According to a learned potential, on a structure that the potential relaxed and DFT didn't, BiCuO3 (R3m) has a volume by a learned potential, on a structure that it relaxed and DFT didn't of 11.70 Å³ per atom, a formation energy by a learned potential, on a structure that it relaxed and DFT didn't of -0.783 eV per atom and an energy above rivals by a learned potential, on a structure that it relaxed and DFT didn't of 145 meV per atom.
At the a learned potential, on a structure that the potential relaxed and DFT didn't level, O7 W2 Zr1 (P2_1) shows a volume by a learned potential, on a structure that it relaxed and DFT didn't of 11.71 Å³ per atom, a formation energy by a learned potential, on a structure that it relaxed and DFT didn't of -2.595 eV per atom and an energy above rivals by a learned potential, on a structure that it relaxed and DFT didn't of 55 meV per atom.
According to a learned potential, on a structure that the potential relaxed and DFT didn't, N5 Nb1 W1 Zr1 (Pbam) has a volume by a learned potential, on a structure that it relaxed and DFT didn't of 11.57 Å³ per atom, a formation energy by a learned potential, on a structure that it relaxed and DFT didn't of -0.691 eV per atom and an energy above rivals by a learned potential, on a structure that it relaxed and DFT didn't of 252 meV per atom.
At the a learned potential, on a structure that the potential relaxed and DFT didn't level, WRe8Ge (Amm2) shows a volume by a learned potential, on a structure that it relaxed and DFT didn't of 14.70 Å³ per atom, a formation energy by a learned potential, on a structure that it relaxed and DFT didn't of 0.083 eV per atom and an energy above rivals by a learned potential, on a structure that it relaxed and DFT didn't of 87 meV per atom.
At the a learned potential, on a structure that the potential relaxed and DFT didn't level, Hf2 Tc2 W3 Zn1 (P4/mmm) shows a volume by a learned potential, on a structure that it relaxed and DFT didn't of 16.43 Å³ per atom, a formation energy by a learned potential, on a structure that it relaxed and DFT didn't of -0.182 eV per atom and an energy above rivals by a learned potential, on a structure that it relaxed and DFT didn't of 75 meV per atom.
According to a learned potential, on a structure that the potential relaxed and DFT didn't, Mn1 O1 Ru1 Sc4 (F-43m) has a volume by a learned potential, on a structure that it relaxed and DFT didn't of 16.50 Å³ per atom, a formation energy by a learned potential, on a structure that it relaxed and DFT didn't of -1.073 eV per atom and an energy above rivals by a learned potential, on a structure that it relaxed and DFT didn't of 106 meV per atom.
At the a learned potential, on a structure that the potential relaxed and DFT didn't level, CaMgC (Pnma) shows a volume by a learned potential, on a structure that it relaxed and DFT didn't of 15.44 Å³ per atom, a formation energy by a learned potential, on a structure that it relaxed and DFT didn't of 0.200 eV per atom and an energy above rivals by a learned potential, on a structure that it relaxed and DFT didn't of 372 meV per atom.
According to a learned potential, on a structure that the potential relaxed and DFT didn't, Cs1 Fe4 S8 (C2) has a volume by a learned potential, on a structure that it relaxed and DFT didn't of 28.37 Å³ per atom, a formation energy by a learned potential, on a structure that it relaxed and DFT didn't of -0.275 eV per atom and an energy above rivals by a learned potential, on a structure that it relaxed and DFT didn't of 446 meV per atom.